| Compound | Space group | Theory | Remark | Magnetization M [Bohr magnetons per atom] |
|---|---|---|---|---|
| Zr2NiAs2 | No. 194 | r2SCAN+rVV10 | - | 0.0 |
| CaMg3Zn | P21/m | DFT-r2SCAN | - | 0.0 |
| HfNbO4 | No. 109 | DFT-r2SCAN | - | 0.0 |
| Li4Ni3Mn5O16 | P2/m | r2SCAN+U | the magnetic order is undecided | 0.5 |
| Li5Sn2 | No. 166 | r2SCAN+rVV10 | - | 0.0 |
| SrGe4O9 | No. 150 | DFT-HSE06 | - | 0.0 |
| Cd4BeTe5 | Imm2 | r2SCAN+rVV10 | - | 0.0 |
| Cu6MnTaSe8 | F-43m | DFT-r2SCAN | - | 0.0 |
| Rh7Pt2 | No. 162 | rev-vdW-DF2 | - | 0.0 |
| BiAl2S4 | P4/nnc | HSE06+D3 | - | 0.0 |
| 24R-silicon carbide | - | r2SCAN+rVV10 | - | 0.0 |
| SrAg | No. 62 | DFT-r2SCAN | - | 0.0 |
| Hf2Co | I4/mcm | DFT-r2SCAN | - | 0.0 |
| HfTiIr | Imma | DFT-r2SCAN | - | 0.0 |
| BaCuSb | No. 194 | DFT-r2SCAN | - | 0.0 |
| ordered Cd0.75Zn0.25Te | No. 215 | r2SCAN+rVV10 | - | 0.0 |
| LiCu2Au8 | C2/m | r2SCAN+rVV10 | - | 0.0 |
| TaBSe | No. 166 | vdW-DF-cx | - | 0.0 |
| YInSn | No. 63 | DFT-r2SCAN | - | 0.0 |
| Mo2RuB2 | Pnnm | DFT-r2SCAN | - | 0.0 |
| cementite-type tricobalt carbide | - | DFT-r2SCAN | - | 1.0 |
| Ca2AuIn | Fm-3m | DFT-r2SCAN | - | 0.0 |
| CaCuSb | No. 194 | DFT-r2SCAN | - | 0.0 |
| Zr2CuGe2 | C2/m | DFT-r2SCAN | - | 0.0 |